{"formula": "amorphous SiO2 with 4.1 OH per nm²", "case": "gain peak (mostly the antisymmetric deformation of CH3 bonded to Si) in the infrared difference spectrum (after less before, reacting groups only, field normal to the surface, 20 cm-1 line width) of the step O-H* + SiMe3(OEt) → O-SiMe2(OEt)* + CH4, 1.5 nm² cell", "xc": "r2SCAN+rVV10", "remark": "such values missed their lab check in r2SCAN+rVV10; one small patch, and a learned potential made the glass; the product may have lower forms", "vibrational frequency in the harmonic approximation [cm-1]": 1444}